Li$_2$CuTiO$_4$ (space group No. 119) by DFT (r2SCAN) => formation energy -2.26 eV atom⁻¹